Simulation summary

formula	symmetry	system	method	substitution energy [eV]
intermetallic HfNb₂Mo₃	P4/mmm	Sc substitutional on Nb (ScNb), 1 in 8	r²SCAN-L	1.1